We ran PBEsol on the band of the bend of SiH bonded to Ge and two Si (2 modes per cell) at the reacting site after the step H* + H* → H2(g) (at two bonded surface atoms (Ge-H and Ge-H)) on Si(110) covered with adsorbed H (supercell cross-section 1.3 nm²) (remark: not checked against measurements; the product may have lower forms) and found that its surface-normal component of the infrared intensity per cell is 0.9 km/mol.
When the band of the umbrella of CH3 bonded to N (2 modes per cell) at the reacting site after the step O-Hf(C5H5)(NMe2)2* → O-HfH(C5H5)(NMe2)* + MeN=CH2 (earlier: HfCp(NMe2)3 binds at O-H and loses NMe2 as HNMe2) on (101)-oriented alpha-cristobalite SiO2 with 4.9 Q3 Si-OH surface sites per nm² (supercell cross-section 1.6 nm²) is calculated with PBEsol (remark: not checked against measurements; the product may have lower forms; rough, from few k-points), the integrated IR absorption intensity per cell, summed over both in-plane polarisations is 6.4 km/mol.